When amorphous Ge46S54 is calculated with r²SCAN+rVV10 (remark: a learned potential made the glass), the electronic contribution to the dielectric constant is 7.96 and the static permittivity ε_s is 15.0.
When amorphous Al40Y21Si20Hf19 oxynitride with 14% N is calculated with r²SCAN+rVV10 (remark: a learned potential made the glass), the dens. is 4.904 g/cm3, the Young's modulus of elasticity is 130.568 GPa, the mean cation coordination number is 5.082, the mean bond length is 1.993 angstrom and the energy of formation ΔE_f is -3.102 eV per atom.